First-principles data

| compound | space group | case | method | remark | result | expt. |
|---|---|---|---|---|---|---|
| tetragonal In2NBi | P4/nmm, No. 129 | - | r2SCAN+SOC | - | near-Fermi-level density of states (DOS, window half-width ≈ 0.2 eV) 0.412 states/eV per atom | - |
| Rb2Na2MgZn3As4 | Fmm2 | - | r2SCAN | - | RbNaMg2As2–RbNaZn2As2 mixing energy (P4mm endmembers as reference) -2.160 meV per atom | - |
| monoclinic BAl3P3As | Pm, No. 6 | - | LDA | - | computed VBM–CBM gap 0.67 eV | - |
| hexagonal Sc3PtGa2Al3 | P-62m, No. 189 | - | AM05 | - | E_form -0.85 eV atom⁻¹ | - |
| Ga4CN2O | I-42m | - | PBEsol+D3(BJ) | doubtful: it includes the strain energy of another functional's geometry | E_form -0.58 eV atom⁻¹ | - |
| hexagonal La2O3 | P-3m1 | +0.75% uniaxial strain along [1-100] | r2SCAN+SOC | - | total energy per atom referenced to zero strain 0.250 meV per atom; uniaxial tensile stress (negative in compression) 0.642 GPa | - |
| rhombohedral InGa6N5As2 | R3m, No. 160 | - | HSE06 | doubtful: it includes the strain energy of another functional's geometry | E_form -0.23 eV atom⁻¹ | - |
| monoclinic FeNi2Te4 | C2/m, No. 12 | - | r2SCAN | without LO-TO splitting | ω_max(Γ) 209 1/cm | - |
| cubic MgAuPtAl | F-43m, No. 216 | constrained to the MgRhPtAl lattice | r2SCAN | - | near-Fermi-level density of states (DOS, window half-width ≈ 0.2 eV) 0.250 states/eV per atom; mean Fermi speed 12.59 10⁵ m/s; Drude ħω_p (rms average over x, y and z) 8.682 eV; direction-averaged resistivity scaling figure of merit (ρ0λ) 8.366 10⁻¹⁶ Ω m² | - |
| orthorhombic V | Fddd, No. 70 | - | LAK | - | near-Fermi-level density of states (DOS, window half-width ≈ 0.2 eV) 1.209 states/eV per atom; mean Fermi speed 3.951 10⁵ m/s | - |
| orthorhombic MgPbPAs | I212121, No. 24 | - | PBEsol | - | cell volume per atom 27.5 Å³/atom | - |
| trigonal ordered MgS0.25Te0.75 | P3m1, No. 156 | - | PET-OMat-S (machine-learned potential) | - | Hill shear modulus 12.04 GPa; polycrystalline Young's modulus (Hill) 32.59 GPa; C11 54.12 GPa; C12 30.21 GPa; C13 26.21 GPa; C33 58.98 GPa | - |
| tetragonal MgAu2Sn | P4/mmm, No. 123 | - | PBEsol | without LO-TO splitting | ω_max(Γ) 208 1/cm | - |
| tetragonal Ta2Zr2GeSi | P4mm, No. 99 | - | PBEsol | - | lowest zone-centre optic mode frequency (negative when imaginary) 57.43 1/cm | - |
| trigonal Rb3Cl2Br | P-3m1, No. 164 | - | HSE06 | - | computed VBM–CBM gap 5.62 eV | - |
| rhombohedral InGaZnO4 | R3m, No. 160 | pressurized to 4 GPa | PBEsol | - | computed VBM–CBM gap 1.30 eV | InGaZnO4 (R-3m) at ambient pressure: band gap 3.5 eV (single crystal) |